Simulation summary

With PBEsol ΔSCF on HSE06 geometries, we obtain for a Si atom (bonded to 3 O at 1.60 to 1.61 Å and 1 F at 1.60 Å; bonded to the added F; 2.6 Å into the amorphous SiO2 from the interface at the Si face (0001) of 4H-SiC) at an O vacancy with added F (charge 0; spin moment 1 μB; 1.0 Å into the amorphous SiO2 from the interface at the Si face (0001) of 4H-SiC) in a stack of SiO2 on the polar faces of 4H-SiC (remark: atoms' shifts narrowly missed their lab check; one small model of the interface; the mean of any spin-split line; the frozen core made Si's shifts 12% too large in test molecules) a Si 2p core-level shift relative to the same atom in the defect-free structure of 0.66 eV.
With r2SCAN ΔSCF on HSE06 geometries, we obtain for a Si atom (bonded to 1 O at 1.61 Å and 3 Si at 2.33 Å; bonded to the added O; 6.4 Å into the Si from the interface) at interstitial O (charge 0; 7.9 Å into the Si from the interface) in a stack of SiO2 on Si(110) (remark: atoms' shifts narrowly missed their lab check; one small model of the interface; the frozen core made Si's shifts 12% too large in test molecules) a ΔE_B(Si 2p) referenced to the mean E_B inside the Si without the defect of 0.61 eV.